{"formula": "HfAgZn", "case": "(10-10)-oriented film, ~13 Å thick, indexed on the ordered crystal's axes", "xc": "BEEF-vdW", "work function Φ [eV]": 4.31}
{"formula": "Nb2PdSi2 (100)", "sg": "P4/mbm", "case": "19.1 Å thick layer", "xc": "r2SCAN+SOC", "work function Φ [eV]": 3.79}
{"formula": "Nb2MoGa2 (101)", "sg": "P4/mbm", "case": "6.2 Å thick layer", "xc": "DFT-r2SCAN", "work function Φ [eV]": 3.92}
{"formula": "Nb8Ir (110)", "sg": "I4/mmm", "case": "13.7 Å thick layer", "xc": "DFT-PBEsol", "work function Φ [eV]": 4.59}
{"formula": "La5GaSe4", "sg": "I4/m", "case": "(100) surface, 4.8 Å film", "xc": "r2SCAN+D4", "work function Φ [eV]": 2.62}
{"formula": "Cu5In (100)", "sg": "Cmmm", "case": "5.7 Å thick layer", "xc": "DFT-PBEsol", "work function Φ [eV]": 4.47}
{"formula": "IrGaGe2 (110)", "sg": "Cmcm", "case": "7.1 Å thick layer", "xc": "BLYP", "work function Φ [eV]": 3.92}
{"formula": "AuO (110)", "sg": "P21/c", "case": "7.8 Å thick layer", "xc": "DFT-r2SCAN", "work function Φ [eV]": 6.43}